DFT results

With DFT-r2SCAN, we obtain for NbPt2V (Cmmm, no. 65) a magnitude of the V quadrupole coupling constant of 2.12 MHz and a highest nuclear quadrupole resonance frequency of vanadium of 0.454 MHz. Calculations on GaPtTcTi (F-43m, no. 216) with DFT-HSE06 yield a computed energy gap of 0.4 eV. Calculations on AcF12K2Zn3 (R-3m, no. 166) with DFT-r2SCAN yield a Zn magnetic moment of 0.12 Bohr magnetons. Calculations on AcO7Ta2Tl (P4/mmm, no. 123) with DFT-HSE06 yield a computed energy gap of 3.7 eV. Calculations on Ce6BiS12 (R-3) with r2SCAN+rVV10 yield an enthalpy of formation of -2.0 eV/atom. With r2SCAN+rVV10, we obtain for C20H44N4NiO4P2S4 (P-1, no. 2) an average Bader volume of N of 13.4 Å3, an average Bader volume of H of 7.0 Å3, an average Bader volume of Ni of 13.8 Å3, an average Bader volume of C of 8.7 Å3, an average Bader volume of P of 4.6 Å3 and an average Bader volume of O of 13.9 Å3. With DFT-r2SCAN, we obtain for Al3Dy (Pm-3m, no. 221) a second-order elastic constant C11 of 180 GPa, a second-order elastic constant C12 of 36.8 GPa and a second-order elastic constant C44 of 73.3 GPa. Calculations on C20H22O4 (C2, no. 5) with r2SCAN+rVV10 yield an average Bader volume of C of 9.1 Å3, an average Bader volume of H of 6.7 Å3 and an average Bader volume of O of 17.6 Å3. Calculations on EuCl3·6H2O (P2/c, no. 13) with r2SCAN+rVV10 shifted to the HSE06 gap yield a n (λ = 589 nm, E nearly ⊥ bc) of 1.59, a n at 589 nm along the indicatrix axis 5° from the crystallographic c axis of 1.62 and an index of refraction along b at a wavelength of 589 nm of 1.63. Experimentally, it has a refractive index of 1.5818 (at 589 nm, greatest principal value). Calculations on In2La2Mg (P4/mbm, no. 127) with DFT-r2SCAN yield a G of 26.7 GPa, a Young's modulus of 67.4 GPa, a transverse contraction ratio of 0.26, a volumetric mass density of 5.72 g/cc, an incompressibility K of 46.6 GPa and an elastic anisotropy (universal index) of 0.68. Calculations on Al6Au3Sr2 (P-62m, no. 189) with DFT-r2SCAN yield a dip position in the reflection spectrum of 530 nm and a reflectance at the dip of 49 %. With r2SCAN+rVV10 shifted to the HSE06 gap, we obtain for MoS2Se4W2 (P3m1, no. 156) a computed absorption onset energy minus bandgap of 1.01 eV, a photon energy at which the direct absorption coefficient reaches 10 μm⁻¹ of 2.16 eV, a direct-transition absorption coefficient α(589 nm) of 8.1 per μm and a maximum theoretical PV efficiency for a 0.5-micrometer-thick absorber (direct absorption only) of 8.7 %. Calculations on F8LiNaTl2 (P2/m, no. 10) with DFT-r2SCAN yield a conduction-band effective mass of 0.50 m_e. Calculations on the 119Sn Mössbauer parameters of Ba2GePt3Sn4 (P-4m2, no. 115) with DFT-r2SCAN yield a site-averaged isomer shift δIS (CaSnO3 or SnO2 reference) of 1.90 mm/s. Calculations on Mg2NbPt9 (P4/mmm, no. 123) with DFT-r2SCAN yield a ratio of absorption cross-section to particle volume for a small sphere suspended in water at wavelengths of 400 to 700 nm of 9.7 μm²/μm³ and a ratio of absorption cross-section to particle volume for a small sphere suspended in water at wavelengths of 700 to 1350 nm of 3.2 μm²/μm³. Calculations on Ti2FeGa (P4/mmm) with DFT-r2SCAN yield a computed energy gap of 0.0 eV. Calculations on Ba2Ge3InZn4 (P-4m2, no. 115) with DFT-r2SCAN yield a DOS at EF of 0.24 per eV per atom. With r2SCAN+rVV10, we obtain for AgKO2Rb2 (Pnnm, no. 58) an electron density-of-states effective mass of 0.73 m_e, an effective density of states for electrons at T = 300 K of 1.6e+19 cm^-3, a ΔE to next CB of 0.46 eV, a valence-band hole effective mass of 12 m_e, a DOS effective mass m*_DOS (holes) of 16 m_e and a valence band effective density of states Nv at 300 K of 1.7e+21 cm^-3. Calculations on GeRh2Sr (Cmcm, no. 63) with DFT-r2SCAN (remark: metallic, and in good metals electrons carry most of the heat) yield a bulk modulus divided by modulus of rigidity of 2.50, a longitudinal sound velocity of 4.74 km/s, a speed of sound (transverse waves) of 2.42 km/s, a Debye-averaged speed of sound of 2.71 km/s, a Debye temperature θD of 298 K and a κph,min of 0.73 W/mK. With r2SCAN+rVV10, we obtain for Cl10Gd6Ru (P-1, no. 2) an effective hole mass 4° away from the [1−10] direction of 5.6 m_e and an effective hole mass 10° away from the [11−1] direction of 48 m_e. With DFT-r2SCAN, we obtain for GaHfNi (P-62m, no. 189) a mean imaginary part of the interband dielectric function from 800 to 2500 nm of 22. With r2SCAN+U, we obtain for CoO6Pr2Pt (P21/c, no. 14) an average spin moment ms per Co site including the moments it induces of 3 Bohr magnetons. With DFT-r2SCAN, we obtain for NpO7P2 (Pa-3, no. 205) an enthalpy of formation of -2.8 eV/atom. With DFT-r2SCAN, we obtain for 3C-CSi (F-43m, no. 216) an average partial charge on silicon by Bader partitioning of 2.87 e and an average partial charge on carbon by Bader partitioning of -2.87 e.